DFT results

Mn2V2O7 (C2/m), neutral Mn interstitial, 33-atom cell, from the pure elements by r2SCAN+rVV10 (remark: doubtful: it includes the strain energy of another functional's geometry) => formation energy E_f 0.1 eV
TiGeSi (C2/c), (010) surface, 8.4 Å film by PBE => average DOS within approximately ±0.2 eV of the Fermi level 0.577 states/eV per atom
TiSe (#62), (001) surface plane, 9.4 Å slab by LDA => work function φ 4.1 eV
PdPtFe2 (#139), (100) surface plane, 7.6 Å slab by PBEsol => average DOS within approximately ±0.2 eV of the Fermi level 1.000 states/eV per atom, spin polarization near the Fermi level -64.42 %, highest spin magnetic moment among all atomic sites 3.101 Bohr magnetons
Sn2Si3GeN8 (Pm) by PET-MAD-S 1.6 (machine-learned potential) => arithmetic mean of the Voigt and Reuss shear moduli 75.44 GPa, polycrystalline Young's modulus (Hill) 194.1 GPa, highest Gamma-point phonon wavenumber of the calculated cell 1015 cm⁻¹, mixing enthalpy with respect to Pm SnGe2N4 and Pm SnSi2N4 -12.64 meV atom⁻¹, Poisson's ratio (Hill) 0.286, Vickers hardness H_V from an empirical formula 11.39 GPa
B1 SrTe, (110) surface plane, 14.0 Å slab by PBE (remark: doubtful: it includes the strain energy of another functional's geometry) => E_surf 0.6 J/m^2
MoWC (#33), (010) surface plane, 9.1 Å slab by optB88-vdW => calculated electronic band gap 0.0 eV
MoGeSi (#107), gallium replacing silicon, substitution level 1/9 by r2SCAN (remark: doubtful) => average DOS within approximately ±0.4 eV of the Fermi level 0.180 states/eV per atom